According to r²SCAN+rVV10, CuPSe2 (Pbcn) has a formation energy from the elements of -0.2 eV atom⁻¹.